DFT results

We ran DFT-r2SCAN on orthorhombic Ca$_2$BiO$_2$(AsO$_4$) (Cmc2$_1$) (evaluated at temperature T = 300 K) and found that its lattice thermal conductivity along the a axis within a single 100 nm grain is 1.4 W/(m K), its κ$_L$ ∥ b (within one 100 nm grain) is 0.91 W/(m K) and its grain-interior phonon thermal conductivity parallel to c at 100 nm grain size is 2.0 W/(m K).

We ran DFT-r2SCAN on tetragonal Y$_2$Cu$_2$O$_2$TeSe (P4mm) and found that its largest ω$_{LO}$ among the polar modes is 563 1/cm.

When orthorhombic ScTi$_2$N$_2$ (Immm) is calculated with DFT-r2SCAN, the vibrational free energy at 50 K is 69 meV/atom, the vibrational free energy at 100 K is 68 meV/atom, the vibrational free energy at 200 K is 62 meV/atom, the vibrational free energy at 298 K is 49 meV/atom, the vibrational free energy at 600 K is -27 meV/atom and the vibrational free energy at 1000 K is -184 meV/atom.

When orthorhombic TiVO$_4$ (Pmn2$_1$) is calculated with r2SCAN+U, the mean on-site force constant Φ$_{ii}$ of Ti is 326 N/m, the mean on-site force constant Φ$_{ii}$ of V is 393 N/m and the mean on-site force constant Φ$_{ii}$ of O is 224 N/m.

We ran DFT-r2SCAN on cubic Na$_2$PtH$_6$ (Fm$\bar{3}$m) and found that its optical dielectric constant is 3.13, its ε$_{ion}$ is 3.52, its refractive index n is 1.77, its double refraction is 0.000, its reflectance R (hν < E$_g$) is 0.077 and its electronic polarizability is 9.50 Å³ per formula unit.

We ran r2SCAN with spin–orbit coupling on electrons in the conduction band of tetragonal Cd$_3$SiO$_5$ (P4/nmm) and found that its highest power factor normalised by the relaxation time at 300 K is 2.2 ×10¹⁰ W/(m K² s), its highest power factor normalised by the relaxation time at 600 K is 6.0 ×10¹⁰ W/(m K² s) and its highest power factor normalised by the relaxation time at 900 K is 11 ×10¹⁰ W/(m K² s).

When electrons in the conduction band of monoclinic NaGaH$_3$BP$_2$O$_{10}$ (C2/c) is calculated with r2SCAN with spin–orbit coupling, the absolute Seebeck coefficient S(T = 600 K) at doping level N = 1e+18 cm⁻³ is -499 uV/K, the absolute Seebeck coefficient S(T = 600 K) at doping level N = 1e+19 cm⁻³ is -304 uV/K and the absolute Seebeck coefficient S(T = 600 K) at doping level N = 1e+20 cm⁻³ is -129 uV/K.

We ran DFT-r2SCAN on orthorhombic Ta$_2$Pt$_3$S$_8$ (Pbam) and found that its root mean square displacement (RMSD) of Pt along the crystallographic a axis at 298 K is 0.086 angstrom, its RMS atomic displacement (Pt, b axis, 298 K) is 0.086 angstrom, its root-mean-square displacement of platinum along the c axis at 298 K is 0.083 angstrom, its root mean square displacement (RMSD) of Ta along the crystallographic a axis at 298 K is 0.079 angstrom, its RMS atomic displacement (Ta, b axis, 298 K) is 0.081 angstrom and its root-mean-square displacement of tantalum along the c axis at 298 K is 0.072 angstrom.

When C6H4MoN6O8Zn2 (I-42m) is calculated with r2SCAN+rVV10, the zinc phonon band centre is 182 1/cm, the molybdenum phonon band centre is 300 1/cm, the carbon phonon band centre is 876 1/cm, the oxygen phonon band centre is 449 1/cm, the nitrogen phonon band centre is 808 1/cm and the hydrogen phonon band centre is 1649 1/cm.

When Mg2ZnO3 (Cmc21) is calculated with DFT-r2SCAN, the vibrational frequency with the highest IR intensity is 422 1/cm, the infrared intensity I$_{IR}$ of the strongest IR-active phonon is 670 km/mol, the ΣI_IR is 3014 km/mol and the largest ω$_{LO}$ among the polar modes is 692 1/cm.

When tetragonal Sr$_{10}$FeRu$_4$O$_{20}$ (I4/m) (evaluated at temperature T = 300 K) is calculated with r2SCAN+U, the median heat-carrier MFP is 25 nm, the median group speed of heat-conducting phonon modes is 3.2 km/s and the median τ of heat-carrying phonons is 7.1 ps.

We ran HSE06 with spin–orbit coupling on electrons in the conduction band of orthorhombic Ag$_2$AlF$_5$ (Immm) and found that its absolute Seebeck coefficient S(T = 300 K) at doping level N = 1e+18 cm⁻³ is -424 uV/K, its absolute Seebeck coefficient S(T = 300 K) at doping level N = 1e+19 cm⁻³ is -232 uV/K and its absolute Seebeck coefficient S(T = 300 K) at doping level N = 1e+20 cm⁻³ is -79 uV/K.

When cubic Cd$_3$ZnTe$_4$ (P$\bar{4}$3m) is calculated with r2SCAN and r2SCAN+rVV10 (remark: signs depend on the cell's orientation), the electro-optic coefficient r$_{41}$ is -5.09 pm/V.

We ran DFT-r2SCAN on orthorhombic V$_3$CP (Cmcm) and found that its temperature coefficient of resistivity at 300 K is 0.42 % per K, its electrical resistivity at 77 K is 4.7 micro-ohm cm, its ρ$_{wire}$ (8 nm, 300 K, best of three axes) is 42 micro-ohm cm, its current-weighted average electron MFP ⟨ℓ⟩ at 300 K is 2.3 nm, its Drude scattering time τ at 300 K is 6.9 fs and its electronic contribution to the thermal conductivity at 300 K (Wiedemann–Franz law) is 14 W/(m K).

We ran r2SCAN with spin–orbit coupling on hole transport in hexagonal LaAgPb (P6$_3$mc) (remark: The undoped crystal's own electrons and holes change the coefficient by 10 μV/K or more up to 10²⁰ per cm³ at 300 K, up to 10²⁰ at 600 K and up to 10²⁰ at 900 K, and the second set's often at heavier doping and lower temperature too. Those values, of which some even have their sign reversed, hang on the overlap, and on giving electrons and holes the same relaxation time. r2SCAN can close a real gap) and found that its absolute Seebeck coefficient S(T = 900 K) at doping level N = 1e+18 cm⁻³ is -36 uV/K, its absolute Seebeck coefficient S(T = 900 K) at doping level N = 1e+19 cm⁻³ is -34 uV/K, its absolute Seebeck coefficient S(T = 900 K) at doping level N = 1e+20 cm⁻³ is -15 uV/K and its absolute Seebeck coefficient S(T = 900 K) at doping level N = 1e+21 cm⁻³ is 69 uV/K.

We ran DFT-r2SCAN on hexagonal YAgO$_2$ (P6$_3$/mmc) (evaluated at temperature T = 600 K) and found that its lattice thermal conductivity along the a axis is 6.2 W/(m K), its κ$_L$ along b is 6.2 W/(m K) and its κ$_{ph}$ ∥ c is 11 W/(m K).

We ran r2SCAN and r2SCAN+rVV10 on tetragonal Al$_2$SnTe (I$\bar{4}$2d) and found that its largest component of the Pockels tensor is 3.59 pm/V, its maximum n³r is 138 pm/V and its largest n³r divided by the dielectric constant along the field is 10.3 pm/V.

When electrons in the conduction band of monoclinic CaAl$_2$O$_4$ (P2$_1$/m) is calculated with r2SCAN with spin–orbit coupling, the highest power factor normalised by the relaxation time at 300 K is 16 ×10¹⁰ W/(m K² s), the highest power factor normalised by the relaxation time at 600 K is 34 ×10¹⁰ W/(m K² s) and the highest power factor normalised by the relaxation time at 900 K is 52 ×10¹⁰ W/(m K² s).

We ran r2SCAN with spin–orbit coupling on electrons in the conduction band of inverse perovskite Sc$_3$AlC (remark: The undoped crystal's own electrons and holes change the coefficient by 10 μV/K or more up to 10²⁰ per cm³ at 300 K, up to 10²¹ at 600 K and up to 10²¹ at 900 K, and the second set's often at heavier doping and lower temperature too. Those values hang on the overlap, and on giving electrons and holes the same relaxation time. r2SCAN can close a real gap. HSE06 gives these bands no gap) and found that its highest power factor normalised by the relaxation time at 300 K is 4.0 ×10¹⁰ W/(m K² s), its highest power factor normalised by the relaxation time at 600 K is 14 ×10¹⁰ W/(m K² s) and its highest power factor normalised by the relaxation time at 900 K is 22 ×10¹⁰ W/(m K² s).

We ran HSE06 with spin–orbit coupling on hole transport in rhombohedral BiScSe$_3$ (R3m) and found that its absolute Seebeck coefficient S(T = 600 K) at doping level N = 1e+18 cm⁻³ is 482 uV/K, its absolute Seebeck coefficient S(T = 600 K) at doping level N = 1e+19 cm⁻³ is 292 uV/K, its absolute Seebeck coefficient S(T = 600 K) at doping level N = 1e+20 cm⁻³ is 135 uV/K and its absolute Seebeck coefficient S(T = 600 K) at doping level N = 1e+21 cm⁻³ is 41 uV/K.

We ran r2SCAN with spin–orbit coupling on SrZn2P2 (P-3m1) (remark: The undoped crystal's own electrons and holes change the coefficient by 10 μV/K or more up to 10¹⁸ per cm³ at 900 K, and the second set's often at heavier doping and lower temperature too. Those values hang on the gap, and on giving electrons and holes the same relaxation time. r2SCAN usually makes a gap too narrow. HSE06 gives these bands a gap of 1.45 eV) and found that its intrinsic a-axis conductivity normalised by the relaxation time τ at 600 K is 0.00035 ×10¹⁸ per Ω m s, its intrinsic a-axis conductivity normalised by the relaxation time τ at 900 K is 0.022 ×10¹⁸ per Ω m s, its ratio of c-axis electrical conductivity to relaxation time at 600 K without doping is 0.00010 ×10¹⁸ per Ω m s and its ratio of c-axis electrical conductivity to relaxation time at 900 K without doping is 0.0069 ×10¹⁸ per Ω m s.

When monoclinic TeSO$_4$ (Cc) is calculated with DFT-r2SCAN, the largest ω$_{LO}$ among the polar modes is 1086 1/cm.

We ran DFT-r2SCAN on orthorhombic AgTa$_3$O$_8$ (Ibam) and found that its root-mean-square displacement of Ag along one axis at 298 K is 0.125 angstrom, its root-mean-square displacement of Ta along one axis at 298 K is 0.058 angstrom and its root-mean-square displacement of O along one axis at 298 K is 0.079 angstrom.

We ran DFT-r2SCAN on orthorhombic Cu$_2$CdSnS$_4$ (Pmn2$_1$) (evaluated at temperature T = 300 K) and found that its median heat-carrier MFP is 140 nm, its median group speed of heat-conducting phonon modes is 2.1 km/s and its median τ of heat-carrying phonons is 62 ps.